Calculated properties

Crystal	Space group	Case	Method	Remark	Result
K + Bi system (two neutral atoms in free space)	-	lowest electronic state found, relative to the separated-atom limit	scalar-relativistic Hartree-Fock	not checked against measurements; lacks spin-orbit coupling, which matters here	interaction energy at a separation of 3 Å 0.157 eV
HfZrO4	Pc	Ta on Hf's site, polar orthorhombic phase, Hf and Zr in alternate (001) planes, charge +1	r²SCAN	such values missed their lab check	O 1s binding energy shift relative to defect-free bulk in the initial-state approximation (single atom 3.4 Å from the defect centre) 0.14 eV
Zn at the Σ7 (321)[-111] symmetric tilt grain boundary in bcc Mo	-	optimal segregation site, A = 0.93 nm² per solute atom	r²SCAN	-	nearest Mo neighbour distance from the Zn solute 2.55 Å; q_Bader of the Zn solute -0.35 e; Voronoi polyhedral volume of the Zn solute atom 15.3 Å3
gaseous MgCp(SH)	-	name: (cyclopentadienyl)(sulfanyl)magnesium	ωB97X-D3(BJ)	-	ZPE 2.542 eV